Calculated properties

Within r²SCAN+rVV10, orthorhombic Ba₂TeBr₂F in No. 72 is found to have a Fermi-level DOS including spin-orbit effects of 0.17 per eV per atom.

Within r²SCAN, orthorhombic Y₂Ir₂Ag in No. 71 is found to have a Fermi-level DOS including spin-orbit effects of 0.50 per eV per atom.

Within r²SCAN, WAlSi in Fdd2 is found to have a Fermi-level DOS including spin-orbit effects of 0.42 per eV per atom and a cohesive energy with SOC of 5.49 eV/atom.

Within r²SCAN+rVV10, orthorhombic NpSb₂ (neptunium diantimonide) in No. 64 is found to have a Fermi-level DOS including spin-orbit effects of 0.32 per eV per atom.